First-principles data

2×1 reconstruction of the Si0.5Ge0.5 (100) surface terminated with one hydrogen per dimerized atom, tetrakis(ethylmethylamido)hafnium adsorbed, 1.22 nm² supercell by r2SCAN+rVV10 (remark: crowded by its periodic images; one random arrangement of the alloy) -> minimum interatomic distance between H of the adsorbed molecule and Ge of the substrate surface 3.06 Å
adsorbate-free Ge(100) with p(2×2) dimer buckling, Si2H6 adsorbed, 1.28 nm² supercell by r2SCAN+rVV10 -> minimum interatomic distance between H of the adsorbed molecule and Ge of the substrate surface 1.96 Å, relative lengthening of the molecule's most elongated Si-H bond upon adsorption 4 %